Computed values

PBE+D3(BJ) predicts that the (110) surface of CsCl-type CsI (space group Pm-3m) (16.5 Å film) (remark: doubtful: it includes the strain energy of another functional's geometry) has a surface energy σ of 0.20 J m-2.